The (110) surface plane of CdN₂Si (I4̄2d, #122) (16.9 Å slab) was studied in HSE06, where its calculated band gap equals 2.7 eV. The (101̄0) surface plane of AlCTaZr (P6₃mc, #186) (8.2 Å slab) was studied in PBEsol, where its density of states within about 0.2 eV of the Fermi energy equals 0.618 states/eV per atom. Within HSE06, Ag₂In₂S₃Te (C2, #5) is found to have a formation enthalpy of -0.5 eV atom⁻¹. Within r2SCAN, a slab cut parallel to the (0001) plane of NiSe (thickness t ≈ 8 Å) is found to have a work function of 4.8 eV. Within HSE06, the Cr_Mn defect in Ruddlesden–Popper Ca₃Mn₂O₇ (Cmc2₁, #36) (1 of 8 replaced) (remark: not the ground state) is found to have a substitution energy of -0.6 eV. Within r²SCAN+D3(BJ), Au substituting for Mg in Mg2V2O7 (C2/c) (1 in 8) is found to have a total spin moment per cell of 1 μB and a maximum site-projected spin moment of 0.472 μB. A (100) film of BaMgAu2Zn (about 9 Å thick, with Pd for the outermost Au) was studied in r2SCAN, where its density of states within about 0.2 eV of the Fermi energy equals 0.430 states/eV per atom. A 2D form of NbS₃SeW (P2₁/m, #11) (2 layers thick) was studied in LDA, where its work function equals 5.9 eV. N₅TiZr₄ (I4/m, #87) was studied in r2SCAN, where its average volume per atom equals 12 Å³ per atom. Within r²SCAN+SOC, the (110) surface plane of C₂HfNTi₂ (I4mm, #107) (8.8 Å slab) is found to have a work function of 3.6 eV. Within AM05, C substituting for Co (site 2 of 5) in FeCo9 (P-6m2) (11.1% C) is found to have a density of states within about 0.4 eV of the Fermi energy of 1.049 states/eV per atom, a spin polarisation near the Fermi level of -34.48 %, a total spin moment per cell of 13.22 μB and a maximum site-projected spin moment of 2.279 μB. Within vdW-DF2, the Re_Ta defect (site 2 of 2) in anosovite-type N₅Ta₃ (1 of 18 replaced) is found to have a total spin moment per cell of 1.994 μB and a maximum site-projected spin moment of 1.173 μB. Within HSE12s, the (110) surface plane of Al₄Ni₃Ru₂Ti (P4mm, #99) (8.4 Å slab) (remark: doubtful) is found to have a density of states within about 0.2 eV of the Fermi energy of 0.311 states/eV per atom. Within HSE06, the (010) surface plane of Br₅CsRb₄ (Immm, #71) (10.4 Å slab) is found to have an average nearest-neighbor distance ⟨dNN⟩ of 3.489 Å, a film thickness measured between the outermost atomic centers of 7.209 Å and a minimum nearest-neighbour distance of 3.436 Å. Within r²SCAN+rVV10, C₃Hf₆N₂O (C2/m, #12) is found to have an average volume per atom of 12 Å³ per atom. Within r²SCAN+D3(BJ), the (010) surface plane of Ga₂PdY (Cmcm, #63) (5.0 Å slab) is found to have a work function of 3.4 eV.